At the DFT-PBEsol level, a neutral O vacancy in Cd2OTe in I-42d (32-atom cell, from the pure elements) shows an E_form of 2.73 eV.
According to MACE-MPA-0 (machine-learned potential), a neutral La_{Pt} center (4-fold site) in La2RuPt3As4 in #115 (30-atom cell, from the pure elements) has an E_form of 1.50 eV.
According to EAM (force field), Ta3Mo(100) surface in #139 (11.5 Å film) has a surface energy of 2.09 J m⁻².
According to hybrid DFT (HSE06), Ir6Al2B(111) surface in #225 (4.5 Å film) has a computed energy gap of 0.00 eV.
According to DFT-PBEsol, Ta substituting for Nb (next to 12 Co and 4 Nb) in TiNb3Co8 in P3m1 (1 in 9) has an average DOS within approximately ±0.4 eV of the Fermi level of 1.434 states/eV per atom, a spin polarisation near the Fermi level of -7.09 %, a total magnetization of the cell of 9.785 μB and a maximum site-projected spin moment of 0.639 μB.
At the r2SCAN+D4 level, the (010) surface of Ga2S2Te in Cc (13.9 Å film) shows a surface energy of 0.69 J m⁻².
According to MS-B86bl, a Bi_{Co} center in Mn2CoGe in #216 (1 in 8) (remark: doubtful: the run may have ended in a false, metastable or unconverged electronic or spin state) has an average DOS within approximately ±0.4 eV of the Fermi level of 0.727 states/eV per atom, a spin polarisation near the Fermi level of -20.38 %, a total magnetization of the cell of 60.01 μB and a maximum site-projected spin moment of 3.662 μB.
According to DFT (LDA), Al2S2Se in #12 has a m_e* of 0.63 m_0.
At the SCAN level, HfSn2S6 in #162 (remark: doubtful: it includes the strain energy of another functional's geometry) shows a formation energy from the elements of -0.84 eV per atom.
According to OFR2, a Pb_{Ag} center in Ba4AgIn in #123 (1 in 4) (remark: doubtful: it includes the strain energy of another functional's geometry) has an energy of substitution of -1.39 eV.
According to DFT (r2SCAN), B substituting for Ga (site 3 of 5) in InGa5AlP7 in Imm2 (1 in 10) has a unit-cell parameter a of 3.850 Å, a cell length b of 3.849 Å, a c of 38.35 Å, an avg. dopant–NN distance (4 neighbors) of 2.062 Å and a ΔV/V (per-atom volumes) of -3.488 %.
At the DFT-PBEsol level, the (100) surface of SrRhNiSb2 in P4/nmm (6.7 Å film) shows an average DOS within approximately ±0.2 eV of the Fermi level of 0.616 states/eV per atom.